Computed values

LAK on r2SCAN geometries run on a-InGaZnO4 model prepared by cooling at 3 K/ps, O atom (bonded to 1 In, 1 Ga and 1 Zn; 2.77 Å from the defect) at an O vacancy holding one H (charge +1; as H on metal; the missing O was bonded to 2 In and 1 Zn; nearest metals Zn at 1.8 Å, In at 2.1 Å, In at 2.1 Å, Ga at 3.3 Å and Zn at 3.5 Å) (remark: such values missed their lab check; a learned potential made the glass) finished: ¹⁷O C_Q = 4.20 MHz